First-principles data

[DFT (PBE)] ZrScPb2 [Pmmm]: density of states within about 0.4 eV of the Fermi level = 0.747 states/eV per atom
[DFT (PBEsol)] MnSe2 [Pa-3, #205], +3% (001) biaxial strain (remark: not the ground state): density of states within about 0.4 eV of the Fermi level = 0.792 states/eV per atom, spin polarisation near the Fermi level = -75.94 %, largest spin moment on one atom = 1.174 μB, mean in-plane stress, positive in tension = 8.315 GPa [experiment: unstrained MnSe2 (cubic, Pa-3): ordered moment 5 μB (for Mn, 4.2 K)]
[GFN1-xTB (tight binding)] W3PtS2Se6 [P3m1], +2.25% shear strain between [1-100] and [0001]: density of states within about 0.4 eV of the Fermi level = 0.216 states/eV per atom
[r2SCAN+SOC] Li4GaBSb2 [R-3m, #166]: density of states within about 0.4 eV of the Fermi level = 0.187 states/eV per atom
[DFT-LDA] LiLaP2O7 [I-4m2, #119], keeping the LiLaSb2O7 lattice (remark: doubtful): density of states within about 0.4 eV of the Fermi level = 0.146 states/eV per atom
[DFT (PBEsol)] W2RuFe3 [Ama2], +1% biaxial strain in the (010) plane, other dimensions held (remark: doubtful): density of states within about 0.4 eV of the Fermi level = 1.148 states/eV per atom, spin polarisation near the Fermi level = 6.28 %, largest spin moment on one atom = 1.321 μB, energy relative to the unstrained cell = 4.778 meV/atom, mean in-plane stress, positive in tension = 6.377 GPa
[DFT (PBE)] Na2LiTe3 [Cmcm, #63]: density of states within about 0.4 eV of the Fermi level = 0.347 states/eV per atom
[DFT (PBEsol)] cubic ReO3 [Pm-3m], started as Im-3: density of states within about 0.4 eV of the Fermi level = 0.225 states/eV per atom, energy relative to the Pm-3m structure = -9.57 meV/atom